Simulation summary

In2AsP (Cm) by PET-OMat-S (machine-learned potential) → mixing energy relative to InP and InAs in the P63mc structure 7.108 meV/atom